Ba2Sn3S8 [C2/m] by r2SCAN+rVV10 shifted to the HSE06 gap -> refractive index in the long-wavelength limit 2.40, electronic part of the relative permittivity (εel) 5.74, RI at 589 nm 2.57, long-wavelength birefringence 0.057, birefringence Δn at 589 nm 0.082, energy at which direct absorption first reaches 1 per micrometre 2.45 eV
Ag2Cu [#139] by DFT (r2SCAN) -> Cu–Cu nearest-neighbor distance 2.46 Å, first-neighbor distance r(Cu–Ag) 2.68 Å, Ag–Ag nearest-neighbor distance 2.86 Å
ZnAgPdZr [#216] by DFT (r2SCAN) -> cell volume per atom 17.0 Å³ per atom
SnErRbTe3 [#11] by hybrid DFT (HSE06) (remark: 4f levels left out) -> calculated smallest valence-to-conduction band separation at the same k-point 1.38 eV, calculated band-gap energy (incl. SOC) 1.24 eV, calculated smallest direct gap including spin–orbit coupling (SOC) 1.25 eV
FeBaF6 [#166] by r2SCAN+U -> small-sphere absorption in water over the 400–700 nm range 6.3 μm²/μm³, small-sphere absorption in water over the 700–1350 nm range 1.2 μm²/μm³
InZnAsTe [#160] by r2SCAN+rVV10 -> energy spacing of the two uppermost valence bands 0.00 eV
FrF5 [#15] by DFT (r2SCAN) -> cell volume per atom 18.4 Å³ per atom
Ru2ScSi2 [#57] by DFT (r2SCAN) -> average QTAIM atomic volume of Sc 10.2 Å^3, average QTAIM atomic volume of Ru 18.3 Å^3, average QTAIM atomic volume of Si 13.1 Å^3
Cs5HAt4 [#79] by r2SCAN+rVV10 -> first-neighbor distance r(Cs–H) 3.13 Å, first-neighbor distance r(Cs–At) 3.80 Å
TaSbO4 [P-1] by hybrid DFT (HSE06) -> calculated energy gap 3.79 eV; vs experiment: TaSbO4 (phase not stated): band gap = 3.7 eV (powder)
TcSrPH [#129] by DFT (r2SCAN) -> colour parameter L* 68, color coordinate a* -8, color parameter b* 2, C* value in CIELAB color space 9
RaSn2Cl6 [C2/m], 119Sn Mössbauer spectrum by r2SCAN+rVV10 -> Sn isomer shift δ (vs. CaSnO3 or SnO2) 3.74 mm/s, quadrupole splitting ΔEQ of Sn 1.21 mm/s, electric field gradient Vzz at Sn -14.6 ×10²¹ V/m², asymmetry parameter η of the Sn EFG tensor 0.02